First-principles data

H/Si(001)-(2×1), H-covered everywhere but the reaction site, reaction Si2H6(g) → SiH3* + SiH3* (dissociative adsorption; SiH3 goes to the Si atom and SiH3 to the Sn atom) at the two atoms of one dimer (bare Si and bare Sn), surface supercell of 2.36 nm² by rev-vdW-DF2//r2SCAN+rVV10 (remark: r2SCAN+rVV10 missed its lab check on barriers; one fragment hasn't reached its own site) => ΔE‡ (from the adsorbed state) 0.42 eV, transition state energy with respect to the isolated reactants -0.08 eV, overall reaction barrier, maximum energy rise from any state to a subsequent state 0.42 eV
a free-standing (011) film of 8 cation layers cut from polar orthorhombic (Pmn21) HfO2, indexed on a 3.4 × 5.1 × 3.8 Å cell, bare, faces named by its polarization as cut by r2SCAN+rVV10 (remark: not checked against measurements; the film left that phase as it relaxed, and what it became depends on the search; the phase may yet survive in DFT; a lower form may have been missed; the k-mesh can miss a band edge) => IP of the P+ surface 6.78 eV, ionisation energy at the polarisation's negative face 6.78 eV, electron affinity of the positive polar surface 2.60 eV, depth of the conduction band minimum below the vacuum level of the negative polar face 2.60 eV, calculated energy band gap (counting any surface states) 4.19 eV
V-doped polar orthorhombic (Pca2_1) HfO2 with V on 12.5% of the cation sites and compensating vacancies on 3.12% of the cation sites, fully relaxed, one Hf27V4O64 special quasirandom structure (SQS), single-domain, x_1 along the long axis and x_3 along P, with P referenced to fluorite by PBEsol (remark: not checked against measurements) => elastic tensor component C44 69 GPa, elastic tensor component C55 52 GPa, elastic tensor component C66 87 GPa
first transition state in the aqueous cleavage of the Si-N bond of Si(NH2)2F-NHSiH3 (a cluster model of silicon nitride) by water (helped by acetic acid), 3 further explicit waters, etchant at 1 mol/L, associative path; at this point: Si-O forms by B3LYP-D4/C-PCM => interatomic distance r(Si-N) for the bond to the departing group 1.697 angstrom, abs(ν_imag) 126 cm-1, length of the forming Si–O bond 2.389 angstrom, angle between the forming bond and the leaving-group bond 84 deg